Computed values

AgLi2F3 (I4/mmm) / r²SCAN (remark: doubtful: it includes the strain energy of another functional's geometry) / ΔEf: -2.3 eV atom⁻¹
monoclinic SnCSi2O8 (C2, #5), -2.25% biaxial strain parallel to (001) / GGA-PBE (remark: doubtful) / hole conductivity effective mass (directional harmonic mean): 3.613 m0
Ge4SSe3 (Pmc21), -1% uniaxial strain along [100] / rev-vdW-DF2 / maximum first-shell Se–neighbour separation r_max: 2.608 Å / average strain perpendicular to the loading direction: 0.474 %
monoclinic Ti4NbN5 (C2/m, #12), ε_[100] = -2%, uniaxial / PET-OMAD-S (machine-learned potential) / elastic strain energy: 3.646 meV/atom / uniaxial stress (tension positive): -5.995 GPa
monoclinic W3TaGeSi7 (Cm, #8) / r²SCAN / average nearest-neighbor distance at the 10-coordinate Ta site: 2.676 Å
LiAuCl2 (P3m1) / GW (G0W0 from LDA) / calculated Eg^dir: 2.880 eV
Sc2GaN3 (C2/m) / GGA-PBEsol / ΔEf: -1.4 eV atom⁻¹
hexagonal CaHgGeSb2 (P-6m2, #187), -2.4% biaxial strain parallel to (0001) / PET-OMAD-S (machine-learned potential) (remark: doubtful: it relaxed to a cell whose proportions differ from the given one's by over 8%) / V/N: 29 Å³ per atom